Computed values

Q: What does PBEsol give for InGaO₃ II (uniaxially strained by +3% along [0001])?
A: The lowest optical phonon at the zone centre (negative if imaginary) is 79.87 cm⁻¹, the mean electronic relative permittivity is 4.609 and the long-wavelength refractive index (mean over directions) is 2.147.

Task: estimate the SCAN result for 3C-SiC (F-43m) (+3% biaxial strain in the (001) plane).
Answer: lowest optical phonon at the zone centre (negative if imaginary) 749.1 cm⁻¹

Q: What does PBE give for tetragonal RuNiAl₂ (P4/mmm) ((001) biaxial strain, ε∥ = +1.6%, ε⊥ = 0)?
A: The lowest optical phonon at the zone centre (negative if imaginary) is 146.4 cm⁻¹.

Q: What does SevenNet-0 (machine-learned potential) give for cubic NbTiCo₄ (F-43m)?
A: The lowest optical phonon at the zone centre (negative if imaginary) is 62.17 cm⁻¹.